DFT results

Task: estimate the RPBE//rev-vdW-DF2 result for the reaction Ru(PhEt)(chd)* + O* → Ru(PhEt)* + cyclo[CH(O)CH2CH2CHCHCH]* on Ru(0001) (PhEt: ethylbenzene, chd: 1,3-cyclohexadiene) (remark: this method puts whole depositions too far uphill).
Answer: reaction energy (each species adsorbed separately) -1.17 eV

Task: estimate the optB88-vdW//r²SCAN+rVV10 result for the reaction MoO2Cl2 → MoO2Cl* + Cl* at a full inhibitor layer of aniline (bound by aniline → C6H6N* + ½ H2; 2.6 per nm²) on clean Mo(110) (1.54 nm² cell) (remark: not checked against measurements).
Answer: reaction energy (from the separated reactants to the adsorbed products) -0.65 eV

Task: estimate the HSE06-D3(BJ)//r²SCAN+rVV10 result for the reaction [C7H17NO2Si]H* + Ru(EtCp)2 → [C7H17NO2Si]Ru(EtCp)* + EtCpH (Ru(EtCp)2 = bis(ethylcyclopentadienyl)ruthenium) at a full inhibitor layer of (3-aminopropyl)triethoxysilane (bound by APTES + H* → SiC7H18NO2* + C2H6O; 1.4 per nm²), less one molecule per cell, on amorphous SiO2 surface bearing 4.1 OH groups per nm² (1.45 nm² cell) (remark: not checked against measurements; one patch of a glass that a learned potential made; other bonds change too; the separated products may be too high; the slab has a lower form).
Answer: reaction energy (from the separated reactants to the separated products) 2.72 eV

Task: estimate the rev-vdW-DF2 result for the reaction cyclo[C(CH)CHCHCHCH]* → cyclo[C(C)CHCHCHCH]* + H* on Rh(211) (remark: not checked against measurements).
Answer: reaction energy (each species adsorbed separately) -0.41 eV